| Compound | Symmetry | Case | Theory | Remark | Result |
|---|---|---|---|---|---|
| D022 titanium trialuminide | I4/mmm, #139 | - | r2SCAN | - | mean phonon frequency (Ti) 250 cm-1; mean phonon frequency (Al) 269 cm-1 |
| AgO8P2Sr2 | C2/m, #12 | T = 300 K | r2SCAN | - | lattice thermal conductivity (a) 2.4 W/(m K); lattice thermal conductivity (b) 2.3 W/(m K); lattice thermal conductivity (c) 1.9 W/(m K) |
| YTaO4 | P21/c | - | r2SCAN | - | rms displacement along one axis at 298 K (Y) 0.073 Å; rms displacement along one axis at 298 K (Ta) 0.060 Å; rms displacement along one axis at 298 K (O) 0.081 Å |
| F6OSr4 | P4_2/nmc, #137 | holes | HSE06 with spin–orbit coupling | The holes are so heavy that they may hop rather than move in bands, which the calculation assumes | Seebeck coefficient at 600 K (doping 1e+18 per cm³) 882 μV/K; Seebeck coefficient at 600 K (doping 1e+19 per cm³) 684 μV/K; Seebeck coefficient at 600 K (doping 1e+20 per cm³) 485 μV/K; Seebeck coefficient at 600 K (doping 1e+21 per cm³) 284 μV/K |
| BiO3Sr | P2_1/c, #14 | O 1s core level, reference: IrO2, in space group 136 | r2SCAN | - | binding energy from the valence band top 528.38 eV; binding energy shift -1.62 eV; initial state part of the shift -2.37 eV; screening part of the shift 0.75 eV |
| AlAuTe2 | Pccm, #49 | holes | HSE06 with spin–orbit coupling | - | Seebeck coefficient at 600 K (doping 1e+18 per cm³) 507 μV/K; Seebeck coefficient at 600 K (doping 1e+19 per cm³) 312 μV/K; Seebeck coefficient at 600 K (doping 1e+20 per cm³) 143 μV/K; Seebeck coefficient at 600 K (doping 1e+21 per cm³) 68 μV/K |
| 6H-BaCrO3 | P63/mmc | - | r²SCAN+U | has imaginary modes | most imaginary phonon frequency -342 cm-1 |
| Al5Sb3Te3 | Pmm2, #25 | - | r²SCAN+rVV10 | - | energy above hull 7 meV/atom; cohesive energy 3.51 eV/atom; density 4.36 g/cm³; formation energy with spin-orbit coupling -0.356 eV/atom |
| AlO3Sb | R-3, #148 | T = 300 K | r²SCAN+rVV10 | - | median free path (heat carriers) 230 nm; median speed (heat carriers) 3.5 km/s; median lifetime (heat carriers) 49 ps |
| rhombohedral perovskite barium cerate | - | holes | r²SCAN with spin–orbit coupling | - | highest power factor over relaxation time (300 K) 12 ×10¹⁰ W/(m K² s); highest power factor over relaxation time (600 K) 33 ×10¹⁰ W/(m K² s); highest power factor over relaxation time (900 K) 51 ×10¹⁰ W/(m K² s) |
| olivine-type Mg2S4Sn | - | - | r2SCAN | - | hole Frohlich coupling 2.27; hole polaron binding 98 meV; hole polaron mass 2.8 m_e; mean longitudinal polar phonon 42 meV |
| CsPS4Sn | Pnma, #62 | electrons in the conduction band | HSE06 with spin–orbit coupling | - | Seebeck coefficient at 300 K (doping 1e+18 per cm³) -625 μV/K; Seebeck coefficient at 300 K (doping 1e+19 per cm³) -427 μV/K; Seebeck coefficient at 300 K (doping 1e+20 per cm³) -230 μV/K; Seebeck coefficient at 300 K (doping 1e+21 per cm³) -43 μV/K |